Simulation summary

HSE06 run on TaRh (#63) finished: formation energy = -0.6 eV/atom
MACE-MPA-0 (machine-learned potential) run on L12 NbZn3 finished: formation energy = -0.2 eV/atom
r2SCAN run on Au2ZnSiTe4 (#121) finished: lowest optical phonon at the zone centre (negative if imaginary) = 19.21 cm⁻¹
r2SCAN run on YNi2GeSb (#107) finished: formation energy = -0.7 eV/atom